Calculated properties

We ran r²SCAN on Hf2Fe2Zn (Immm, orthorhombic) and found that its C44 is 34.2 GPa, its C55 is 69.6 GPa and its C66 is 82.4 GPa.
We ran r²SCAN on La3Ge2 (P4/mbm, tetragonal) and found that its average Bader charge of La is 1.04 e and its average Bader charge of Ge is -1.56 e.